Calculated properties

titanium molybdenum sulfide (TiMoS4) in P-6m2, ε_biax = +3% in the (0001) plane by r2SCAN+D3(BJ) → theoretical energy band gap 0.00 eV